| compound | symmetry | system | theory | remark | result |
|---|---|---|---|---|---|
| Pb5C3Ge2 | R3m | at p = 1 GPa | PET-OMat-S (machine-learned potential) | - | volume 23.6 Å³/atom |
| Ir4C (iridium carbide) | Pm-3m | - | PET-OMat-S (machine-learned potential) | - | energy of formation 0.65 eV/atom |
| MgBe4Au3 | R3 | - | MACE-MPA-0 (machine-learned potential) | - | energy of formation -0.10 eV/atom |
| Sr2SnTiO6 (strontium tin titanium oxide) | I4/m | - | r2SCAN | - | theoretical smallest direct gap 3.525 eV |
| ScIn3N4 (scandium indium nitride) | Pm-3m | under uniaxial strain of -2.4% in the [111] direction | PET-MAD-S 1.6 (machine-learned potential) | - | volume 12.1 Å³/atom |
| GeSiCSn | Pmn2_1 | under uniaxial strain of -2% in the [001] direction | PBEsol | - | energy relative to the unstrained cell 2.787 meV/atom; uniaxial stress, positive in tension -2.332 GPa |
| Cu2CdZnO4 | Pm | - | PBE | doubtful: it includes the strain energy of another functional's geometry | energy of formation -0.72 eV/atom |
| intermetallic Cd3In | Immm | under uniaxial strain of +1.6% in the [100] direction | PW91 | - | density of states within about 0.2 eV of the Fermi level 0.338 states/eV per atom |
| Al2AsSb | F-43m | - | HSE06 | - | theoretical band gap 1.24 eV |
| InGa2AlO6 (indium gallium aluminum oxide) | R3 | - | PBE | - | mean electron mass 0.23 m_e |
| TiCrO3 | R3c | - | PBEsol | - | energy of formation -2.52 eV/atom |
| KMgP (potassium magnesium phosphide) | P4/nmm | - | r²SCAN0 | - | theoretical smallest direct gap 3.679 eV |
| TaNbN2 | Pmmn | - | SevenNet-l3i5 (machine-learned potential) | - | energy of formation -0.90 eV/atom |
| TiSnS4 | P-3m1 | +1.2% biaxial strain in the (0001) plane | PBE+D3(BJ) | - | lattice constant a 3.573 Å; lattice constant c 11.27 Å; density 3.931 g/cm³; mean distance to the nearest neighbour 2.508 Å; shortest distance from S to its first shell of neighbours 2.459 Å; longest distance from S to its first shell of neighbours 2.557 Å |
| Pb2TiZrO6 | P4/mmm | - | LDA | - | hole mass (harmonic mean over directions) 0.413 m_e |
| CdHgSbF | P-6m2 | in the unit cell of CdHgAsF | PBE+D3(BJ) | - | density of states within about 0.2 eV of the Fermi level 0.153 states/eV per atom; mean Fermi velocity 7.238 10⁵ m/s |